| Crystal | Symmetry | Functional | Remark | Result | measured |
|---|---|---|---|---|---|
| La₂Zr₃Zn₂ | #160 | r2SCAN | - | maximum ρλ over the transport axes 86.8 ×10⁻¹⁶ Ω m² | - |
| Ba₆AsPo₂I₃ | #12 | r2SCAN+rVV10 | - | principal EFG component V_zz at the As site 1.86 ×10²¹ V/m²; asymmetry parameter η of the As EFG tensor 0.20; size of the As NMR quadrupolar coupling C_Q 14.0 MHz; highest zero-field quadrupole resonance frequency of the As nuclei 7.03 MHz; principal EFG component V_zz at the Po site 6.00 ×10²¹ V/m²; asymmetry parameter η of the Po EFG tensor 0.04 | - |
| CsKPuBr₆ | #9 | r2SCAN+U | - | size of the K NMR quadrupolar coupling C_Q 0.451 MHz; highest zero-field quadrupole resonance frequency of the K nuclei 0.236 MHz | - |
| Ni₁₅Al₄Sn | #123 | r2SCAN | - | number of electrons in occupied 5p states per Sn atom 2.9; mean energy of the filled tin 5p states measured from the Fermi level -4.72 eV | - |
| Zr4PdAs | P4/mcc | r2SCAN | - | principal EFG component V_zz at the Zr site 4.01 ×10²¹ V/m²; asymmetry parameter η of the Zr EFG tensor 0.20; size of the Zr NMR quadrupolar coupling C_Q 17.1 MHz; highest zero-field quadrupole resonance frequency of the Zr nuclei 5.08 MHz; principal EFG component V_zz at the As site 17.9 ×10²¹ V/m²; asymmetry parameter η of the As EFG tensor 0.00 | - |
| YMgIr | #62 | r2SCAN | - | absorption cross section per unit volume of a small sphere in water from 400 to 700 nm 15 μm²/μm³; absorption cross section per unit volume of a small sphere in water from 700 to 1350 nm 4.5 μm²/μm³ | - |
| TlHgAuS₂ | #13 | HSE06 | - | calculated smallest valence-to-conduction band separation at the same k-point 1.58 eV; calculated band gap with SOC 0.78 eV; calculated minimum direct band gap with spin-orbit coupling 1.48 eV | - |
| Y4N2Te2Se | C2/m | r2SCAN | elastically unstable | density ρ 5.45 g/cm3 | - |
| Sr₅Au₆ | #65 | r2SCAN | - | interband ε_2 at 0.5 eV 40; interband ε_2 at 0.75 eV 26; interband ε_2 at 1 eV 22; interband ε_2 at 1.25 eV 16; interband ε_2 at 1.5 eV 12; interband ε_2 at 2 eV 9.1 | - |
| AgMgPO₄ | #82 | r2SCAN shifted to the HSE06 gap | - | long-wavelength refractive index 1.61; optical dielectric constant 2.58; refractive index at a wavelength of 589 nm 1.62; long-wavelength refractive-index anisotropy 0.002; birefringence value (Δn) at λ = 589 nm 0.002; Abbe's number 59 | - |
| ZnSb₂F₈ | #12 | HSE06 | - | calculated smallest valence-to-conduction band separation at the same k-point 5.85 eV; calculated band gap with SOC 5.73 eV; calculated minimum direct band gap with spin-orbit coupling 5.81 eV | - |
| BaLaAu₂Sb₂ | #194 | r2SCAN+rVV10 | - | L* 70; redness (a*) -2; b* value -2; C* value in CIELAB color space 3 | - |
| Y₃Ru₄Si₁₂ | #64 | r2SCAN | - | average Y Bader charge 1.74 e; average Ru Bader charge -1.14 e; average Si Bader charge -0.05 e | - |
| ScFe₆Al₆ | #71 | r2SCAN | - | DOS at E_F 0.43 per eV per atom | - |
| ZrInAl2 | P4/mmm | r2SCAN | - | In–Al nearest-neighbor distance 2.97 Å; Zr–Al nearest-neighbor distance 2.97 Å | - |
| LBO (lithium triborate) | - | r2SCAN + SOC | - | spin splitting of the valence band 0.00 meV; conduction band spin-splitting energy 0.00 meV | - |
| Cu6NbVSe8 | P-42m | r2SCAN | - | number of electrons in occupied 4p states per Se atom 4.6; occupied Se 4p band center relative to the valence band maximum -3.39 eV | - |
| calcium hydroxide | #15 | r2SCAN | - | hull distance 20 meV/atom; atomization energy per atom 4.48 eV per atom; density ρ 2.55 g/cm3 | Ca(OH)2 (P-3m1): cohesive energy = 2097.9 kJ/mol (298 K, enthalpy of atomisation at 298.15 K); Ca(OH)2 (portlandite, P-3m1): density = 2.23 g/cm³ |
| Ca₂PdPt₂ | #71 | r2SCAN | - | interband ε_2 at 3 eV 11; interband ε_2 at 5 eV 6.7 | - |
| Al2W3O12 | Pbcn | r2SCAN | - | spin-orbit-corrected cohesive energy E_coh 6.35 eV per atom | - |
| C20H26MnN4O12S2 | P-1 | r2SCAN+rVV10 | - | slope of E_g versus pressure -67.4 meV/GPa; calculated slope of E_g versus the natural logarithm of volume 1.63 eV; calculated volume deformation potential of the minimum direct band gap 1.65 eV; normalized volume derivative of the magnetic moment, (V/M)(dM/dV) -0.01; K 24.1 GPa | - |
| Mo₄Fe₃ | #191 | r2SCAN | - | calculated band gap E_g 0.0 eV | - |
| RbMn(NO₂)₃ | #146 | r2SCAN+U | - | formation energy per atom -0.9 eV per atom | - |
| V2Mn3Ga3 | Immm | r2SCAN | - | maximum ρλ over the transport axes 160 ×10⁻¹⁶ Ω m²; spin polarization of the current 25 % | - |